DFT (PBEsol) gives Fe<sub>2</sub>Ni(100) [C2/m, no. 12] (t<sub>film</sub> = 12.3 Å) an electron work function of 5.02 eV.
DFT-LDA gives Ti<sub>4</sub>NbN<sub>5</sub>(001) [Immm, no. 71] (t<sub>film</sub> = 22.6 Å) an electron work function of 3.12 eV.
revPBE gives a film, in (110) orientation, of GaCo (~12 Å thick, outermost Ga replaced by Hf) an electron work function of 3.64 eV.
DFT (PBEsol) gives Co<sub>2</sub>GeSi(001) [P2<sub>1</sub>, no. 4] (t<sub>film</sub> = 4.5 Å) an electron work function of 4.68 eV.
DFT-LDA predicts that a film, in (110) orientation, of NaBi (≈14-Å-thick layer, film plane {100} in the underlying cubic frame, outermost Na exchanged for Li) has an electron work function of 3.86 eV.
DFT (PBE) predicts that TiVMnCo(110) [P4mm, no. 99] (t<sub>film</sub> = 8.3 Å) has an electron work function of 4.45 eV.
PBE+D3(BJ) gives a two-dimensional (2D) nanosheet of NbWS<sub>4</sub> [Cm, no. 8] (layer count 2) an electron work function of 5.95 eV.
PBE+D3(BJ) predicts that a sheet of TiS2 [P-3m1] (3 layers) has an electron work function of 5.82 eV.